DFT results

Task: estimate the r2SCAN+rVV10 result for monoclinic SnAg₂NaF₈ (space group P2/m).
Answer: unsigned on-site spin magnetic moment (Ag, w/ SOC) 0.29 μ_B

Task: estimate the DFT (r2SCAN) result for orthorhombic Sn₂Pt₂TaSc (space group Pmn2₁).
Answer: formation energy per atom -0.91 eV/atom

Task: estimate the r2SCAN+rVV10 result for monoclinic ScSr₂KCl₈ (space group P2/m).
Answer: hole effective mass at 20° from [101̄] 2.6 m_e and hole effective mass at 17° from [101] 24 m_e

Task: estimate the DFT (r2SCAN) result for hexagonal TiNi₂Ge (space group P6₃/mmc).
Answer: atomic volume 12.9 Å^3/atom